[r2SCAN] MgCoZn2 (space group I4/mmm, No. 139): average atomic basin volume of magnesium from Bader analysis = 5.3 Å³, average atomic basin volume of cobalt from Bader analysis = 17.2 Å³, average atomic basin volume of zinc from Bader analysis = 16.3 Å³
[r2SCAN shifted to the HSE06 gap] Cs3HS2O8 (space group C2/m, No. 12): photon energy at which the direct absorption coefficient reaches 1 μm⁻¹ = 8.20 eV, computed absorption threshold measured from the band-gap energy = 0.96 eV, photon energy at which the direct absorption coefficient reaches 10 μm⁻¹ = 8.73 eV, α_dir(589 nm) = 0.00 per μm, maximum theoretical PV efficiency for a 0.5-micrometer-thick absorber (direct absorption only) = 0.0 %
[r2SCAN+rVV10] Mo2TeSe3 (space group Pm): volume-normalized absorption cross section of a small nanosphere in water (400–700 nm) = 6.8 μm²/μm³, volume-normalized absorption cross section of a small nanosphere in water (700–1350 nm) = 3.9 μm²/μm³
[r2SCAN+rVV10] C8H12N2O5 (space group P-1, No. 2): avg. Bader charge (C) = 0.86 e, avg. Bader charge (H) = 0.15 e, avg. Bader charge (O) = -1.21 e, avg. Bader charge (N) = -1.30 e
[HSE06] Na3HoSc2Se6 (space group C2/m) (remark: 4f levels left out): computed band-gap energy = 2.4 eV
[r2SCAN+rVV10] Na2CdSnS4 (space group I-4, No. 82): electron effective mass m* = 0.34 m_0
[r2SCAN] ZrMoC2 (space group R-3m, No. 166) (remark: metallic, and in good metals electrons carry most of the heat): Pugh's ratio B/G = 1.44, vl = 8.54 km s⁻¹, transverse wave speed cT = 5.13 km s⁻¹, average sound velocity = 5.67 km s⁻¹, θ_Debye = 748 K, lower limit of lattice thermal conductivity = 2.1 W/(m K)
[r2SCAN+rVV10] Ca3LaSe4 (space group Cmmm, No. 65): colour parameter L* = 39, CIELAB red-green coordinate a* = -2, b* = -11, chroma (C*ab) = 11